rhombohedral Al5As3Bi2 [R3m, No. 160] was studied in MACE-MPA-0 (machine-learned potential) (remark: without LO-TO splitting), where its highest Γ-point phonon frequency equals 348 cm⁻¹.

Within PET-OMAD-S (machine-learned potential), cubic NaAlGe [F-43m, No. 216] (remark: without LO-TO splitting) is found to have a highest Γ-point phonon frequency of 254 cm⁻¹.

Within SevenNet-0+D3(BJ) (machine-learned potential), hexagonal lanthanum lutetium oxide (LaLuO3) [P63/mmc, No. 194] (remark: without LO-TO splitting) is found to have a highest Γ-point phonon frequency of 578 cm⁻¹.

Within PET-OMat-S (machine-learned potential), orthorhombic Rb2Ag2HfS4 [C222, No. 21] (remark: without LO-TO splitting) is found to have a highest Γ-point phonon frequency of 360 cm⁻¹.